When Pd3TlH [Pm-3m] is calculated with r2SCAN meta-GGA, the interband ε2 (0.5 eV) is 0.04, the interband ε2 (0.75 eV) is 1.6, the interband ε2 (1 eV) is 7.3, the interband ε2 (1.25 eV) is 24, the interband ε2 (1.5 eV) is 61 and the interband ε2 (2 eV) is 35.

We ran r2SCAN meta-GGA on Y4PdAl3 [#123] and found that its energy of formation is -0.55 eV/atom.